Simulation summary

Q: What does DFT-r2SCAN give for an extra Rh atom in amorphous CaMgSi2O6 (charge +1, mean over cells' lowest sites) (remark: a learned potential made the glass)?
A: The Rh Bader charge is 0.54 e and the total magnetization is 1 μB.

Q: What does DFT-r2SCAN give for Rh migration by the vacancy mechanism in NbSi2 (P6222) (on Nb's site, paired with a vacancy of Nb)?
A: The Bader charge of Rh in the lowest-energy configuration is -0.73 e, the m_Rh, lowest-energy state is 0 μB, the ground-state relaxation volume is -9.8 Å^3, the shortest Rh–Si interatomic distance in the most stable configuration is 2.56 angstrom and the shortest Rh–Nb interatomic distance in the most stable configuration is 3.20 angstrom.